Simulation summary

Crystal, System, Method, Remark, Transition level above valence band of amorphous InGa3Zn2O8 (+5/+4) [eV]
N on O's site with added H near the interface of amorphous Al2O3 on amorphous InGa3Zn2O8, 0.2 Å into the amorphous InGa3Zn2O8 from interface 1, HSE06 hybrid DFT, one site in one model; a metastable level; the passivant doesn't stay bonded at the defect; includes a wider rearrangement of the stack; an unsure charge correction; this method missed its lab check, 1.50